DFT results

At the DFT (PBEsol) level, Au3Al5 in Pmmm shows a density of states within about 0.2 eV of the Fermi level of 0.338 states/eV per atom.
At the DFT (PBEsol) level, CoPtNiSi3 in Pmm2 (-1.2% uniaxial strain along [100]) shows a density of states within about 0.2 eV of the Fermi level of 0.543 states/eV per atom, an energy relative to the unstrained cell of 0.262 meV/atom and a uniaxial stress, positive in tension of -0.585 GPa.
At the DFT-LDA level, BeAu2GeO4 in I-4 shows a density of states within about 0.2 eV of the Fermi level of 0.473 states/eV per atom.
According to r2SCAN+rVV10, Hf3RhNi2Al3 in P-62m has a density of states within about 0.2 eV of the Fermi level of 0.483 states/eV per atom.
At the MS-B86bl level, AlBPSb in Pm shows a density of states within about 0.2 eV of the Fermi level of 0.091 states/eV per atom.
At the DFT (PBEsol) level, Mg3Y4Co2 in P2/m (+1.5% uniaxial strain along [100], other dimensions held) shows a density of states within about 0.2 eV of the Fermi level of 0.889 states/eV per atom, an energy relative to the unstrained cell of 0.905 meV/atom and a uniaxial stress, positive in tension of 0.879 GPa.
According to DFT (r2SCAN), ZrNb3AlN5 in Imm2 (on the lattice of ZrNb3CrN5) has a density of states within about 0.2 eV of the Fermi level of 0.430 states/eV per atom.
At the WC level, V3Ge in Pm-3n (on the lattice of V3Sn) shows a density of states within about 0.2 eV of the Fermi level of 1.658 states/eV per atom.
According to rSCAN, vanadium(IV) oxide (VO2) in Fm-3m has a density of states within about 0.2 eV of the Fermi level of 0.635 states/eV per atom, a mean Fermi velocity of 1.474 10⁵ m/s, a spin polarisation near the Fermi level of 100 % and a largest spin moment on one atom of 1.146 μB.
According to DFT-LDA, TaRhCu4 in F-43m has a density of states within about 0.2 eV of the Fermi level of 0.335 states/eV per atom.
According to OFR2, L12 AgCu3 in Pm-3m has a density of states within about 0.2 eV of the Fermi level of 0.307 states/eV per atom.
According to hybrid DFT (HSE06), NiPt3Te4 in Fmmm (+2% biaxial strain in the (001) plane) has a density of states within about 0.2 eV of the Fermi level of 0.079 states/eV per atom.
At the WC level, Zr2AgNi3In2 in P-4m2 shows a density of states within about 0.2 eV of the Fermi level of 0.674 states/eV per atom.
At the DFT (PBEsol) level, TiFeCo4 in F-43m (remark: doubtful) shows a density of states within about 0.2 eV of the Fermi level of 1.072 states/eV per atom, a spin polarisation near the Fermi level of -57.56 % and a largest spin moment on one atom of 2.766 μB.
According to DFT (PBEsol), VCu3 in P6_3/mmc has a density of states within about 0.2 eV of the Fermi level of 0.887 states/eV per atom and a largest spin moment on one atom of 1.626 μB.
At the DFT-LDA level, NbSn2S2Se4 in P3m1 (-2.4% biaxial strain in the (0001) plane) shows a density of states within about 0.2 eV of the Fermi level of 0.548 states/eV per atom.